CsInSnF6 [No. 149] by r²SCAN+D3(BJ) (remark: doubtful: it includes the strain energy of another functional's geometry) -> E_f -2.6 eV/atom
KScS2 [P63/mmc] by DFT-r2SCAN -> E_f -2.1 eV/atom
Sr2HfBiO6 [R3] by SevenNet-l3i5 (machine-learned potential) -> E_f -2.6 eV/atom
Bi2SbGaSe6 [No. 160] by DFT (LDA) (remark: doubtful: it includes the strain energy of another functional's geometry) -> E_f -0.3 eV/atom
Ba2Au2STeF2 [No. 99] by DFT-HSE06 -> E_f -2.0 eV/atom
Sn4PbSi3 [No. 38] by DFT-PBEsol -> E_f 0.2 eV/atom
NbRuSi [Pnma] by DFT-PBEsol -> E_f -0.7 eV/atom
Cs3ScF6 [Fm-3m] by DFT-HSE06 -> E_f -3.4 eV/atom
Na2Li2RhO4 [No. 12] by DFT-r2SCAN -> E_f -1.6 eV/atom
Na3SbO4 (sodium orthoantimonate) [No. 218] by DFT-PBEsol -> E_f -1.5 eV/atom; vs lab value: Na3SbO4 (phase not stated): formation enthalpy -346.4 kcal/mol
Mn2B2Si [No. 65] by PET-OMat-S (machine-learned potential) -> E_f -0.4 eV/atom
Cs3ReO4 [I-42m] by DFT (LDA) (remark: doubtful: it includes the strain energy of another functional's geometry) -> E_f -1.9 eV/atom
ordered NdIn0.5Ga0.5 [No. 123] by DFT-PBEsol -> E_f -0.5 eV/atom
Ti2Ir2Zn [P4/mbm] by DFT-r2SCAN -> E_f -0.7 eV/atom
AuGaTe2 [I-42d] by PET-MAD-S 1.6 (machine-learned potential) -> E_f -0.3 eV/atom
AlB4N2P3 [No. 160] by DFT-HSE06 (remark: doubtful: it includes the strain energy of another functional's geometry) -> E_f -0.2 eV/atom
Au2PdSn4 [No. 166] by r²SCAN+SOC -> E_f -0.2 eV/atom
ordered SnS0.25Se0.25Te0.5 [No. 12] by DFT-PBEsol -> E_f -0.4 eV/atom
Ge2BiO3 [No. 12] by rev-vdW-DF2 -> E_f -1.1 eV/atom
ordered In0.25Ga0.75As0.75Sb0.25 [No. 160] by r²SCAN-L (remark: doubtful: it includes the strain energy of another functional's geometry) -> E_f -0.3 eV/atom
Ruddlesden–Popper Ba3Zr2O7 by DFT-HSE06 (remark: doubtful: it includes the strain energy of another functional's geometry) -> E_f -3.3 eV/atom
In4Ga2N5As [No. 156] by DFT (LDA) (remark: doubtful: it includes the strain energy of another functional's geometry) -> E_f -0.2 eV/atom
1T-niobium disulphide [No. 164] by RPA@r²SCAN -> E_f -1.2 eV/atom; vs lab value: NbS2 (phase not stated): formation enthalpy -356 kJ/mol (298.15 K)
wurtzite indium(III) antimonide by DFT (LDA) -> E_f -0.1 eV/atom; vs lab value: InSb (F-43m): formation enthalpy -7.44 kcal/mol, or -0.161 eV/atom (298 K)
PbZnOTe [No. 186] by WC (remark: doubtful: it includes the strain energy of another functional's geometry) -> E_f -0.7 eV/atom
La3Rh4Sn4 [No. 71] by BEEF-vdW -> E_f -0.7 eV/atom
Mo2ZnC [R3m] by DFT-r2SCAN -> E_f 0.0 eV/atom
RbKNaSb [No. 187] by DFT-PBEsol -> E_f -0.4 eV/atom
MnS2 [Fd-3m] by DFT-HSE06 (remark: doubtful: it includes the strain energy of another functional's geometry) -> E_f -0.5 eV/atom; vs lab value: MnS2 (Pa-3): formation enthalpy -224 kJ/mol (298 K)
PtAgCu2Al6 [No. 156] by r²SCAN+rVV10 -> E_f -0.3 eV/atom
HfTi2C [Cmmm] by PET-OMat-S (machine-learned potential) -> E_f -0.5 eV/atom
Sr5Cd [No. 123] by DFT-r2SCAN -> E_f -0.1 eV/atom